Simulation summary

According to r2SCAN+rVV10, the olivine-type Ca2SnS4 (1 2 1) surface (S-terminated, with 2 S beneath) has a position of filled surface states above the valence band edge of 0.85 eV, an unoccupied surface-state position below the conduction band edge of 0.11 eV and a directionally averaged tensile surface stress of 0.2 N/m.
According to r2SCAN meta-GGA, the NdNi2Sn2 (1 0 1) surface (P4/nmm) (Nd-terminated, with NiSn beneath) has an E_vac − E_F of 3.38 eV.
At the r2SCAN+rVV10 with HSE06 band edges level, Li on the Sr site in rock salt strontium monotelluride (remark: further charges may be stable) shows a number of unpaired electrons in the 0 charge state of 1 and a number of unpaired electrons in the -1 charge state of 0.00.
At the r2SCAN+rVV10 level, the (0001) surface of GeAsTe3 (P-31m) (ending in 3 Te over Ge, from the bulk band edges) shows an electron affinity χ of 4.38 eV.
According to r2SCAN meta-GGA, the GeSi3 (1 0 0) surface (P-4m2) (terminated by 2 Si, with GeSi beneath, from the bulk band edges) has an IP of 5.20 eV.
According to HSE06 hybrid DFT, In on Cd's site in HgCdO2 (C2/m) (remark: The perfect crystal gains by a distortion that a defect or a carrier set off in another calculation, so it is probably unstable at 0 K, and these numbers are for the undistorted form) has a (1+/0) defect level above the top of the valence band of 1.91 eV and a (1+/0) defect level below the bottom of the conduction band of 0.07 eV.
According to RPA+ on r2SCAN's orbitals, migration of the N_O–V_O pair in polar orthorhombic hafnium(IV) oxide (q=+1) (remark: this method missed its lab check) has a diffusion barrier along [0 0 1] of 1.30 eV.
At the DD-RSH-CAM level, Al on the Si site in FeSi-type ruthenium monosilicide shows a (0/1−) defect level above the top of the valence band of 0.01 eV and a (0/1−) defect level below the bottom of the conduction band of 0.49 eV.
At the r2SCAN meta-GGA level, the Heusler LuNi2Sn (1 1 1) surface (Fm-3m) (terminated by half a layer of Lu, with Ni beneath) shows an E_vac − E_F of 2.88 eV.
At the r2SCAN with HSE06 band edges level, a Zn-on-vanadium antisite in alpha-zinc pyrovanadate (C2/c) (in the growth that favours it most) (remark: further charges may be stable) shows an E_f(q = -3, E_F = E_VBM) of 11.66 eV.
At the r2SCAN+rVV10 with HSE06 band edges level, Fe on the Si site in SiSeS (Cmmm) (in the growth that favours it most) (remark: further charges may be stable) shows an E_form (E_F at midgap) of 0.85 eV.
At the r2SCAN with HSE06 band edges level, Sr on the Rb site in Rb4Mg3H10 (Cmce) (site 8f at 0 0.04 0.36, in equilibrium with the phases into which the crystal would decompose) (remark: further charges may be stable) shows an E_form (E_F at midgap) of -0.25 eV.